Calculated properties

Calculations on ordered W0.5Mo0.5SeTe (Pm, no. 6) with rev-vdW-DF2 yield a density of states within about 0.4 eV of the Fermi energy of 0.306 states/eV per atom.
With LDA, we obtain for ordered TiGe0.25Si1.75 (C2, no. 5) (remark: doubtful: the average over energy may be far from the value at the Fermi level itself, and can even change the other way) a density of states within about 0.4 eV of the Fermi energy of 0.367 states/eV per atom.
With r²SCAN, we obtain for W2MoS9 (Cmmm, no. 65) (at a pressure of 1 GPa) a density of states within about 0.4 eV of the Fermi energy of 0.548 states/eV per atom.
Calculations on Fe3Bi3S8 (R-3m, no. 166) with revPBE yield a density of states within about 0.4 eV of the Fermi energy of 0.655 states/eV per atom, a spin polarization near EF of -60.14 % and a maximum local spin moment of 3.458 μB.
Calculations on Ni2Co3Si10 (C2/m, no. 12) with r²SCAN yield a density of states within about 0.4 eV of the Fermi energy of 0.197 states/eV per atom.
With PBE, we obtain for MnTa3S6 (P63/mcm, no. 193) a density of states within about 0.4 eV of the Fermi energy of 0.460 states/eV per atom.
With PBEsol, we obtain for Pt3Fe (P4/mmm, no. 123) (uniaxially strained by +1.6% along [001]) a density of states within about 0.4 eV of the Fermi energy of 0.960 states/eV per atom, a maximum local spin moment of 3.228 μB, an energy relative to the unstrained structure of 2.227 meV/atom and a uniaxial normal stress (compression negative) of 3.274 GPa. In the lab, unstrained Pt3Fe (Cu3Au type, Pm-3m) shows an ordered moment of 3.3 μB (for Fe, 0 K, saturation moment).
Calculations on PtMn (P4/mmm, no. 123) ((001)-plane biaxial strain: +3%, cell clamped out of plane) with RPBE (remark: doubtful: the run may have ended in a false, metastable or unconverged electronic or spin state) yield a density of states within about 0.4 eV of the Fermi energy of 0.485 states/eV per atom and a maximum local spin moment of 3.603 μB. In the lab, unstrained PtMn (tetragonal, P4/mmm) shows an ordered moment of 4.3 μB (for Mn, 290 K).
Calculations on Hf3Nb2WN6 (Cmmm) with PBEsol yield a density of states within about 0.4 eV of the Fermi energy of 0.433 states/eV per atom.
Calculations on W3SnS6Se2 (Pm) (+2% biaxial strain in the (001) plane) with PBE+D3(BJ) yield a density of states within about 0.4 eV of the Fermi energy of 0.183 states/eV per atom, an energy relative to the unstrained structure of 9.896 meV/atom and an avg. in-plane stress (+ = tension) of 4.074 GPa.
Calculations on In9Ni4La11 (Cmmm, no. 65) with PBEsol yield a density of states within about 0.4 eV of the Fermi energy of 0.737 states/eV per atom.
Calculations on Ni6CoFe7 (P4/mmm, no. 123) (uniaxially strained by +2.4% along [001]) with r²SCAN yield a density of states within about 0.4 eV of the Fermi energy of 0.610 states/eV per atom, a spin polarization near EF of -58.10 % and a maximum local spin moment of 2.860 μB.
Calculations on CaMn4O8 (R-3m) (+1% biaxial strain in the (0001) plane) with PBEsol yield a density of states within about 0.4 eV of the Fermi energy of 0.410 states/eV per atom, a spin polarization near EF of -97.20 %, a maximum local spin moment of 2.131 μB, an energy relative to the unstrained structure of 2.293 meV/atom and an avg. in-plane stress (+ = tension) of 3.101 GPa.
With PBEsol, we obtain for ZrV5CN5 (P3m1) (+1% biaxial strain in the (0001) plane) a density of states within about 0.4 eV of the Fermi energy of 0.480 states/eV per atom, an energy relative to the unstrained structure of 3.561 meV/atom and an avg. in-plane stress (+ = tension) of 6.351 GPa.
With PBE+D3(BJ), we obtain for ordered Ta0.5Nb0.5S0.5Se1.5 (P3m1, no. 156) (+3% isotropic strain within the (0001) plane) (remark: doubtful) a density of states within about 0.4 eV of the Fermi energy of 0.701 states/eV per atom.
Calculations on ordered Ni2Ge0.5Si0.5 (Pmc21, no. 26) (-2.4% isotropic strain within the (100) plane) with optB88-vdW yield a density of states within about 0.4 eV of the Fermi energy of 0.433 states/eV per atom.
Calculations on Si5C7 (Amm2, no. 38) (at a pressure of 1.5 GPa) with rev-vdW-DF2 yield a density of states within about 0.4 eV of the Fermi energy of 0.236 states/eV per atom.
Calculations on PbLa4Sb2 (I-42d, no. 122) ((001)-plane biaxial strain: +2.4%, cell clamped out of plane) with RPBE (remark: doubtful: the average over energy may be far from the value at the Fermi level itself, and can even change the other way) yield a density of states within about 0.4 eV of the Fermi energy of 0.844 states/eV per atom.
Calculations on Mo2CsO6 (Fd-3m, no. 227) with optB86b-vdW yield a density of states within about 0.4 eV of the Fermi energy of 0.466 states/eV per atom, a spin polarization near EF of 39.49 % and a maximum local spin moment of 0.375 μB.
With PBEsol, we obtain for AuAg12In3 (Pmmm) (+0.8% uniaxial strain along [010]) a density of states within about 0.4 eV of the Fermi energy of 0.288 states/eV per atom, an energy relative to the unstrained structure of 0.318 meV/atom and a uniaxial normal stress (compression negative) of 0.693 GPa.
With LDA, we obtain for V4GaS8 (F-43m) (remark: doubtful: the average over energy may be far from the value at the Fermi level itself, and can even change the other way) a density of states within about 0.4 eV of the Fermi energy of 0.517 states/eV per atom and a spin polarization near EF of -11.25 %.
Calculations on Co7Zr4Ge6 (Im-3m, no. 229) with PBE yield a density of states within about 0.4 eV of the Fermi energy of 0.534 states/eV per atom.
Calculations on ordered Ti1.5Zr0.5NbN3 (P3m1, no. 156) (at a pressure of 12 GPa) with WC yield a density of states within about 0.4 eV of the Fermi energy of 0.408 states/eV per atom.
With LDA, we obtain for Nb3V4ZrN8 (R3m, no. 160) (at a pressure of 10 GPa) a density of states within about 0.4 eV of the Fermi energy of 0.623 states/eV per atom.
With r²SCAN, we obtain for RbAu4Al6 (P-6m2) a density of states within about 0.4 eV of the Fermi energy of 0.278 states/eV per atom.
With BLYP, we obtain for C14 TiZn2 (P63/mmc) (-3% biaxial strain in the (0001) plane) (remark: doubtful) a density of states within about 0.4 eV of the Fermi energy of 1.139 states/eV per atom.
With LDA, we obtain for Al3B3N4P2 (Cm, no. 8) a density of states within about 0.4 eV of the Fermi energy of 0.110 states/eV per atom.
Calculations on InGaSbBi (R3m, no. 160) with PBEsol yield a density of states within about 0.4 eV of the Fermi energy of 0.123 states/eV per atom.
With PBEsol, we obtain for Co3Pt2PdO6 (C2/m, no. 12) (+2.4% isotropic strain within the (001) plane) (remark: doubtful) a density of states within about 0.4 eV of the Fermi energy of 0.280 states/eV per atom.
With r²SCAN, we obtain for Hf5P5O2 (C2/m, no. 12) a density of states within about 0.4 eV of the Fermi energy of 0.195 states/eV per atom.
Calculations on Ti2TaRu3 (Cmmm) with PBEsol (remark: doubtful) yield a density of states within about 0.4 eV of the Fermi energy of 0.578 states/eV per atom.
Calculations on ZrCo6Ge3Si3 (P-6m2) (at 1.5 GPa) with PBEsol yield a density of states within about 0.4 eV of the Fermi energy of 0.663 states/eV per atom.